First-principles data

SrCdDySbO$_6$ in F$\bar{4}$3m by DFT-PBE => average volume per atom 14.5 Å3/atom